We ran LDA on an isolated sheet of ruthenium monosulfide (RuS) in P4/nmm (2 ML) and found that its calculated VBM–CBM gap is 0.00 eV.
When the (110) surface of AgGaOS in P21/c (9.2 Å film) is calculated with revTPSS (remark: doubtful: it includes the strain energy of another functional's geometry), the specific surface energy is 0.29 J/m².
We ran r2SCAN on a neutral C interstitial in Ba2Al7Ge in P-4m2 (40-atom cell) and found that its DOS within ~0.4 eV of E$_F$ is 0.256 states/eV per atom.
When thallium tantalum selenide (TlTaSe$_3$) in Pnma is calculated with HSE06, the V/N is 27.2 Å^3/atom.
We ran r2SCAN on Br on the Te site in Th3P4-type La$_3$Te$_4$ (1 of 16 replaced) and found that its DOS within ~0.4 eV of E$_F$ is 0.746 states/eV per atom.
When a neutral Zn antisite on the Zr site in intermetallic ZrCoZnIn in F$\bar{4}$3m (32 atoms per supercell) is calculated with HSE06, the DOS within ~0.4 eV of E$_F$ is 0.296 states/eV per atom, the spin polarisation of the electronic states near the Fermi level is -22.94 %, the net spin magnetic moment per cell is 13.29 μB and the maximum local spin moment is 1.930 μB.
We ran HSE06 on the (11$\bar{2}$0) face of strontium lanthanum zinc silicide (SrLaZn$_2$Si$_2$) in P$\bar{3}$m1 (10.5 Å thick) and found that its calculated VBM–CBM gap is 0.00 eV.
When the neutral At vacancy (site 2 of 3) in ordered K$_{0.8}$Na$_{0.2}$At in R$\bar{3}$m (30 atoms per supercell) is calculated with r2SCAN (remark: doubtful: the moment doesn't fit the electron count, so bands are partly filled on this k-mesh), the net spin magnetic moment per cell is 0.799 μB and the maximum local spin moment is 0.021 μB.
We ran rVV10 on Bi substituting for W in WMo3Se7Te in P3m1 (1 in 4) (remark: doubtful: the moment doesn't fit the electron count, so bands are partly filled on this k-mesh) and found that its net spin magnetic moment per cell is 0.556 μB and its maximum local spin moment is 0.100 μB.
We ran r2SCAN on the neutral N vacancy in zinc hafnium nitride (ZnHfN$_2$) in I$\bar{4}$2d (32 atoms per supercell) and found that its calculated largest energy gap near the Fermi level is 1.189 eV and its calculated E$_{gap}$ (HOMO-LUMO) is 0.247 eV.
We ran r²SCAN+rVV10 on NiTaO4 in I41md and found that its maximum local spin moment is 0.985 μB.
We ran PET-OMat-S (machine-learned potential) on tantalum molybdenum carbide (Ta$_3$Mo$_3$C$_4$) in P4mm and found that its V/N is 12.3 Å^3/atom.
We ran AM05 on NbW2Mo in Immm and found that its DOS within ~0.2 eV of E$_F$ is 0.428 states/eV per atom and its average band velocity magnitude at E$_F$ is 7.555 10⁵ m/s.
When a slab cut parallel to the (100) plane of intermetallic ZrCoPt$_2$ (~8 Å slab cut parallel to {110} of the tetragonal parent structure, with Ir occupying the outermost Co sites) is calculated with HSE06, the DOS within ~0.2 eV of E$_F$ is 0.454 states/eV per atom, the spin polarisation of the electronic states near the Fermi level is -28.80 % and the maximum local spin moment is 2.204 μB.
When a tetragonal silver tantalate(100) slab (8.3 Å thick) is calculated with r²SCAN+rVV10, the EA is 3.93 eV.
We ran HSE06 on Li on the Pd site in intermetallic PdTl$_2$ in I4/mcm (1 of 8 replaced) and found that its substitutional energy is 0.24 eV.
When S substituting for Se in Sc4Sb3Se in Pmm2 (1 in 4) is calculated with rMS-RPBEl, the DOS within ~0.4 eV of E$_F$ is 0.376 states/eV per atom.
When intermetallic Co$_3$Ag$_3$Cu in R3m is calculated with PBEsol, the calculated VBM–CBM gap is 0.00 eV.
We ran PET-OMat-S (machine-learned potential) on Hg on the Cu site in calcium copper oxide (CaCu$_2$O$_4$) in Pmna (1 of 8 replaced) and found that its substitutional energy is 1.94 eV.
When Ta3Nb4Mn in P4/mmm is calculated with r²SCAN+rVV10, the V/N is 16.9 Å^3/atom.
We ran r²SCAN+rVV10 on Fe on the Al site in zinc-blende aluminium arsenide in F$\bar{4}$3m (1 of 27 replaced) and found that its net spin magnetic moment per cell is 5 μB and its maximum local spin moment is 3.560 μB.
We ran MACE-MPA-0 (machine-learned potential) on the (100) face of iron silicide (Fe$_{10}$Si) in C2/m (9.9 Å thick) and found that its specific surface energy is 2.77 J/m².
When the (001) surface of FeAs4 in C2/m (4.6 Å film) is calculated with optPBE-vdW, the DOS within ~0.2 eV of E$_F$ is 0.479 states/eV per atom, the spin polarisation of the electronic states near the Fermi level is -37.97 % and the maximum local spin moment is 1.066 μB.
When an intermetallic Pd$_2$AuSn$_4$(110) slab in C2/m (7.5 Å thick) is calculated with PBEsol, the work function Φ is 4.32 eV.
We ran PBEsol on the (100) surface of Pu2Rh2In in P4/mbm (11.1 Å film) and found that its work function Φ is 3.22 eV.
When a sheet of NbMoS3Se in Pm (1 layer) is calculated with HSE06+D3(BJ), the calculated VBM–CBM gap is 0.00 eV.
When thallium copper zirconium sulfide (Tl$_2$Cu$_2$ZrS$_4$) in C2/m is calculated with PBEsol, the calculated smallest direct gap is 0.153 eV.
We ran PBEsol on an ordered ZrIn$_{0.5}$Al$_{0.5}$(100) slab in I$\bar{4}$m2 (6.2 Å thick) and found that its DOS within ~0.2 eV of E$_F$ is 0.939 states/eV per atom.
We ran PBEsol on V substituting for Zr (next to 12 Al, 3 Y and 1 Zr) in YZr3Al8 in P3m1 (1 in 9) and found that its a-axis lattice constant is 5.281 angstrom, its c-axis lattice parameter is 8.822 angstrom, its average nearest-neighbor distance at the 16-coordinate dopant site is 3.159 angstrom and its volume change per atom is -0.923 %.
We ran r²SCAN+SOC on a neutral Ru vacancy in La2RuSi in R3m (28-atom cell) (remark: doubtful: the average over energy may be far from the value at the Fermi level itself, and can even change the other way) and found that its DOS within ~0.4 eV of E$_F$ is 0.995 states/eV per atom.
We ran r2SCAN on In$_2$Ta$_2$CO$_7$ in P1 (intermediate defect pair) and found that its net spin magnetic moment per cell is 2 μB and its maximum local spin moment is 1.036 μB.
We ran HSE06 on SrO3 in Aea2 and found that its conduction-band effective mass is 1.14 mₑ.